{"compound": "F on N's site in a stack of monoclinic HfO2(010) between TiN(001) electrodes with 3.7 more O per nm²", "system": "in the electrode's outer plane at interface 1, at a site bonded to 5 Ti, 9.4×10¹³ per cm²", "method": "LAK", "remark": "one site in one model; only its sign was checked against measurements", "shift of the electron barrier (positive if the effective work function rises) [eV]": 0.00}
{"compound": "Mo-site Si in the Mo(110)/a-Al₂O₃/Mo(110) junction enriched in O by 6.2 atoms/nm²", "system": "electrode surface layer at interface 1, local coordination 6×Mo + 3×O, areal concentration 8.9×10¹³ cm⁻²", "method": "DFT-PBEsol", "remark": "one site in one model; only its sign was checked against measurements", "shift of the electron barrier (positive if the effective work function rises) [eV]": 0.22}
{"compound": "Al on Ti's site in a stack of orthorhombic Hf0.5Zr0.5O2 between TiN(111) electrodes with 5.6 more O per nm²", "system": "in the electrode's outer plane at interface 1, at a site bonded to 3 N + 3 O, 6.3×10¹³ per cm²", "method": "DFT-HSE06", "remark": "one site in one model; run without spin; only its sign was checked against measurements", "shift of the electron barrier (positive if the effective work function rises) [eV]": -0.05}
{"compound": "Ta vacancy in a stack of amorphous HfO2 between TaN(001) electrodes with 4.8 more O per nm²", "system": "electrode surface layer at interface 1, local coordination 5×N + 1×O, areal concentration 8.0×10¹³ cm⁻²", "method": "DFT-HSE06", "remark": "one site in one model; includes a wider rearrangement of the stack; only its sign was checked against measurements", "shift of the electron barrier (positive if the effective work function rises) [eV]": 0.16}
{"compound": "N on O's site in a stack of amorphous Ta2O5 between TiN(001) electrodes with 5.2 more O per nm²", "system": "2.0 Å from the electrode's outer plane at interface 1, at a site bonded to 1 Ta + 1 Ti, 8.6×10¹³ per cm²", "method": "LAK", "remark": "one site in one model; only its sign was checked against measurements", "shift of the electron barrier (positive if the effective work function rises) [eV]": 0.09}
{"compound": "H interstitial in an o-phase Hf₀.₅Zr₀.₅O₂ MIM capacitor (W(001) electrodes)", "system": "3.0 Å deep in the electrode from interface 1, areal density 7.5×10¹³ cm⁻²", "method": "DFT-PBEsol", "remark": "one site in one model; the oxide holds a little charge at the Fermi level; only its sign was checked against measurements", "shift of the electron barrier (positive if the effective work function rises) [eV]": 0.00}
{"compound": "oxygen vacancy in Pt(111)/a-HfO₂/Pt(111) stack", "system": "distance to the outermost electrode plane 2.1 Å, interface 2, neighbours: 2 Hf, 1 Pt, sheet density 9.9×10¹³ cm⁻²", "method": "LAK", "remark": "one site in one model; run without spin; only its sign was checked against measurements", "shift of the electron barrier (positive if the effective work function rises) [eV]": 0.02}
{"compound": "Al_Ti in an amorphous-HfO₂ stack with Ti₃AlC(001) electrodes on both sides", "system": "on a site coordinated to 4 Al + 1 C + 1 O in the electrode plane adjoining interface 1, at an areal concentration of 7.2×10¹³ cm⁻²", "method": "DFT-r2SCAN", "remark": "one site in one model; the oxide holds a little charge at the Fermi level; only its sign was checked against measurements", "shift of the electron barrier (positive if the effective work function rises) [eV]": -0.03}
{"compound": "H_O substitutional defect in the TiN(001)/m-ZrO₂(010)/TiN(001) heterostructure with 5.5 O/nm² in excess", "system": "distance to the outermost electrode plane 2.0 Å, interface 1, neighbours: 1 Ti, 2 Zr, sheet density 9.2×10¹³ cm⁻²", "method": "DFT-HSE06", "remark": "one site in one model; the defect moves or rebonds away from this site; includes another atom's leaving its site; includes a wider rearrangement of the stack; only its sign was checked against measurements", "shift of the electron barrier (positive if the effective work function rises) [eV]": -0.05}
{"compound": "interstitial H in an Mo(110)-electroded amorphous SiO₂ stack with an areal O excess of 1.8 nm⁻²", "system": "1.0 angstrom from the electrode's outer atomic plane at interface no. 1, 8.9×10¹³ per square centimetre", "method": "DFT-HSE06", "remark": "one site in one model; only its sign was checked against measurements", "shift of the electron barrier (positive if the effective work function rises) [eV]": 0.03}
{"compound": "V_O in TiN(001)/a-SiO₂/TiN(001) with 1.7×10¹⁴ cm⁻² extra O", "system": "in amorphous SiO₂, 3.8 Å from the outermost electrode layer at interface 2, site with 2 Si nearest neighbours, areal density 8.6×10¹³ cm⁻²", "method": "DFT-r2SCAN", "remark": "one site in one model; only its sign was checked against measurements", "shift of the electron barrier (positive if the effective work function rises) [eV]": -0.09}